{"formula": "acid attack by H3O⁺ on the phosphosilicate glass (PSG) model cluster SiF3-OPO(OH)2 in water with hydrolysis of the Si–O bond", "case": "3 added explicit waters, c(etchant) = 1 mol/L, along the associative path", "xc": "ωB97M-V/SMD//B3LYP-D4", "remark": "this method missed its lab check; probably too high, as the hydronium must stay beside the bond", "electronic energy of the product complex relative to the separated reactants [kJ/mol]": -64.0}
{"formula": "SiI2CH3(a) → SiICH3(a) + I(a) on the Si-terminated (112) face of the tetragonal polymorph of MoSi2", "xc": "harmonic transition-state theory on rev-vdW-DF2", "remark": "this method missed its lab check on barriers", "log10 of the forward rate constant in s⁻¹ (200 °C)": 8.3, "log10 of the forward rate constant in s⁻¹ (300 °C)": 9.0, "log10 of the forward rate constant in s⁻¹ (400 °C)": 9.5, "log10 of the backward rate constant in s⁻¹ (300 °C, per site at unit coverages)": 5.5}
{"formula": "AlN", "sg": "P63mc, no. 186", "case": "Ca substituting for Al at the I1 intrinsic stacking fault on (0001), q = -1", "xc": "DFT (r2SCAN)", "remark": "not checked against measurements", "segregation energy (on the site nearest the fault plane, negative if bound, from the side of the polar fault on which the guest's energy is lower) [eV]": 0.137, "segregation energy (on the lowest site near the fault, negative if bound, from the side of the polar fault on which the guest's energy is lower) [eV]": 0.008}
{"formula": "first intermediate in the aqueous cleavage of the Si-O bond of Si(OH)3-OH by H2SO4", "case": "3 further explicit waters, etchant at 1 mol/L, its parts already together, associative path; at this point: adduct", "xc": "ωB97M-V/SMD//B3LYP-D4", "Si-O Wiberg bond order (bond to the leaving group)": 0.73, "intrinsic atomic orbital charge on the central Si [e]": 1.88, "intrinsic atomic orbital charge on the leaving O [e]": -0.92}
{"formula": "m-HfO2(010) with TiN(001) top and bottom electrodes and 3.7 additional O atoms per nm²", "case": "added F atom (bonded to 2 Hf at 2.20 to 2.32 Å and 1 Ti at 2.21 Å; 2.0 Å into the monoclinic HfO2(010) from the electrode's outer plane) at F on O's site (2.0 Å into the monoclinic HfO2(010) from the electrode's outer plane) in a stack", "xc": "r2SCAN ΔSCF", "remark": "atoms' shifts narrowly missed their lab check; one small model of the interface; the oxide's binding energies are probably too high", "core-level F 1s binding energy (from the Fermi level, calibrated to one measured line) [eV]": 686.28}
{"formula": "Be/F co-substituted anatase TiO2 with 1 Be on the Ti sublattice and 2 F on the O sublattice per 8 f.u.", "case": "most favorable arrangement found, P1 symmetry, no external stress, a ≤ b in the ideal anatase frame", "xc": "r2SCAN+rVV10", "remark": "not checked against measurements; the cell is polar, so this may be a frozen ferroelectric's response; includes local shifts around the defects", "ionic polarization from formal charges [μC/cm²]": 17.5}
{"formula": "SiH2Cl2 on clean MgO(100)", "case": "intact molecule, surface coverage 0.71 nm^-2", "xc": "ωB97M-V//r2SCAN+rVV10", "remark": "not checked against measurements; a bond of the surface opens", "adsorption energy (negative if bound) [eV]": -1.45}
{"formula": "bare m-ZrO2(-111) surface", "case": "ordered monolayer of the amine C18H39N (R-NH2 → RNH2*, R = octadecyl), areal density 4.51 nm⁻², 2-molecule supercell", "xc": "optB88-vdW on rev-vdW-DF2 geometries", "remark": "not checked against measurements", "reaction energy per molecule (from the uncoated surface and the gas, negative if favourable) [eV]": -3.09}
{"formula": "Co at the coincidence interface of Mo(110) with O-terminated α-quartz SiO2(0001)", "case": "one solute atom per 1.19 nm², matched at 17:6 surface cells, rotated by 4.7°, SiO2 strained by -0.9% and -4.3%", "xc": "DFT (PBEsol)", "remark": "the same calculation in r2SCAN missed its lab check; an idealized interface, with no sites tried inside the SiO2; the partner has distorted; the conductor would break within itself first; the fracture surfaces are metastable; the bare oxygen-rich face may have a lower form", "Rice-Wang change in the work of separation per solute atom (negative if embrittling) (solute on the Mo fracture surface) [eV]": -0.88}
{"formula": "zinc blende Al0.75Sc0.25N with O on 12.5% of the anion sites and compensating vacancies on 4.17% of the cation sites", "case": "stress-free, one quasi-random Al34Sc12N42O6 cell", "xc": "r2SCAN+rVV10", "mean Bader charge of Al [e]": 2.49, "mean Bader charge of Sc [e]": 1.89, "mean Bader charge of N [e]": -2.33, "mean Bader charge of O [e]": -1.63}
{"formula": "amorphous Al2O3 surface with an OH density of 7.2 nm⁻²", "case": "reaction O-H* + MoO2Cl2 → O-MoO2Cl* + HCl at a full inhibitor layer of phenol (bound by phenol + OH* → C6H5O* + H2O; 3.6 per nm²), A = 1.11 nm², P = 10 Pa", "xc": "transition-state theory on optB88-vdW//r2SCAN+rVV10", "remark": "not checked against measurements; an unconfirmed saddle; one patch of a glass that a learned potential made; the slab has a lower form; with estimated vibrations", "log10 of the rate constant of the reaction from the adsorbed state in s⁻¹ (400 °C)": 5.1}
{"formula": "amorphous oxide of Ga and Zn in the atomic ratio 2:1", "case": "Zn atom (bonded to 4 O; to 5 O without the defect; 2.49 Å from the defect) at an O vacancy holding two H (charge 0; as two H on metals; the missing O was bonded to 3 Ga; nearest metals Ga at 1.6 Å, Ga at 2.2 Å, Ga at 3.1 Å, Zn at 3.2 Å and Ga at 3.3 Å)", "xc": "HSE06 on r2SCAN geometries", "remark": "such values missed their lab check; a learned potential made the glass", "quadrupole coupling C_Q of ⁶⁷Zn [MHz]": -22.0}